InGaAlSb<sub>3</sub> [P3m1], -3.6% (0001) biaxial strain / DFT (PBEsol) / volume: 29.0 Å³ per atom